DFT results

At the MACE-MPA-0 (machine-learned potential) level, AuPdTi (space group I4mm) shows an E_form of -0.60 eV per atom. At the SevenNet-l3i5 (machine-learned potential) level, B2NP (space group I-42d) shows an E_form of -0.31 eV per atom. According to rMS-RPBEl, Ca2O6RuSc (space group Fm-3m) (remark: not the ground state) has an E_form of -2.25 eV per atom. According to revTPSS, ordered Mg0.25Hg0.75S (space group I-42m) (remark: doubtful: it includes the strain energy of another functional's geometry) has an E_form of -0.42 eV per atom.